Calculated properties

| Formula | Symmetry | Functional | Result |
|---|---|---|---|
| Ba4Pa3VO12 | No. 229 | r2SCAN | ε″ (interband, 3 eV) 0.61; ε″ (interband, 5 eV) 1.3 |
| FrAu3S2 | No. 164 | r2SCAN with spin–orbit coupling | magnitude of the valence-band spin splitting 0.00 meV; valence-band spin-splitting coefficient α 0.00 eV Å; conduction-band spin splitting Δc 0.00 meV; spin-splitting coefficient α for conduction electrons 0.00 eV Å |
| ordered CsSr0.5Ca0.5I3 | No. 225 | r2SCAN+rVV10 | calculated smallest direct band-gap energy Eg,dir 4.31 eV; calculated Eg^SOC 4.11 eV |
| monoclinic TlGaS2 | - | r2SCAN+rVV10 | C11 57.1 GPa; C12 35.1 GPa; C13 28.2 GPa; C22 57.0 GPa; C23 28.1 GPa; C33 59.7 GPa |